Simulation summary

We ran DFT-PBEsol on Li2Mn3GaO8 (R-3m) (shear strain of +0.75% between the [11-20] and [0001] directions) and found that its mean density of states in a window of roughly ±0.4 eV centred on E_F is 0.247 states/eV per atom, its spin polarisation near the Fermi level is -95.47 %, its highest spin magnetic moment among all atomic sites is 2.510 μ_B, its strain energy is 0.100 meV per atom and its shear stress component is 0.448 GPa.
When RuCo3Si8 (Cmmm) is calculated with DFT (LDA), the mean density of states in a window of roughly ±0.4 eV centred on E_F is 0.400 states/eV per atom.
We ran DFT-PBE on NbMoGe2Si2 (Pm) and found that its mean density of states in a window of roughly ±0.4 eV centred on E_F is 0.340 states/eV per atom.
We ran DFT-PBEsol on Zr3Mo3C4Si2 (P-3m1) and found that its mean density of states in a window of roughly ±0.4 eV centred on E_F is 0.489 states/eV per atom.
When Ga4Al2Sb2PN3 (Pm) is calculated with r²SCAN+SOC, the mean density of states in a window of roughly ±0.4 eV centred on E_F is 0.206 states/eV per atom.
When Nb4AlC3 MAX phase (at 8 GPa) is calculated with DFT (LDA), the mean density of states in a window of roughly ±0.4 eV centred on E_F is 0.284 states/eV per atom.
We ran vdW-DF-cx on SnGeSi5C5 (Cm) (+2% biaxial strain in the (001) plane, other dimensions held) and found that its mean density of states in a window of roughly ±0.4 eV centred on E_F is 0.157 states/eV per atom.
We ran DFT-PBEsol on La2Ag2ZnSn (Pc) and found that its mean density of states in a window of roughly ±0.4 eV centred on E_F is 0.719 states/eV per atom.
When güggenite (MgCu2O3) (biaxially strained by -3% in the (001) plane) is calculated with DFT-PBE, the mean density of states in a window of roughly ±0.4 eV centred on E_F is 0.345 states/eV per atom.
When Ti4TaW3C4 (Cm) is calculated with DFT-PBEsol, the mean density of states in a window of roughly ±0.4 eV centred on E_F is 0.655 states/eV per atom.
We ran DFT-PBEsol on Nb6AlSiC4 (P-6m2) and found that its mean density of states in a window of roughly ±0.4 eV centred on E_F is 0.372 states/eV per atom, its Voigt–Reuss–Hill shear modulus is 137.0 GPa, its isotropic Young's modulus in the Voigt–Reuss–Hill (VRH) scheme is 342.7 GPa, its C11 is 394.0 GPa, its C12 is 143.2 GPa and its C13 is 157.3 GPa.
We ran DFT (LDA) on PbSiGe2 (P-4m2) (P-4m2 atomic arrangement) and found that its mean density of states in a window of roughly ±0.4 eV centred on E_F is 0.157 states/eV per atom.
We ran PBE+D3(BJ) on AsAlB2N4 (P3m1) and found that its mean density of states in a window of roughly ±0.4 eV centred on E_F is 0.257 states/eV per atom.
When Pd3Ni4Ge4Si (I4mm) (+2% biaxial strain parallel to (001), zero out-of-plane strain) is calculated with WC, the mean density of states in a window of roughly ±0.4 eV centred on E_F is 0.455 states/eV per atom, the strain energy is 10.50 meV per atom and the mean in-plane stress (negative in compression) is 5.763 GPa.
When RuCoNi2Si8 (P2/m) is calculated with r²SCAN+rVV10, the mean density of states in a window of roughly ±0.4 eV centred on E_F is 0.263 states/eV per atom.
When HfVO4 (P-421m) (ferromagnetically ordered) is calculated with TPSS, the mean density of states in a window of roughly ±0.4 eV centred on E_F is 0.343 states/eV per atom, the spin polarisation near the Fermi level is 99.41 % and the highest spin magnetic moment among all atomic sites is 1.008 μ_B.